We ran LAK on interstitial oxygen in an m-HfO2(010) stack contacted on both sides by TiN(001) electrodes (2.3 angstrom beneath interface no. 1 within the electrode, 9.4×10¹³ per square centimetre) (remark: one site in one model; the defect moves or rebonds away from this site) and found that its Bader charge of the O atom is -1.42 e.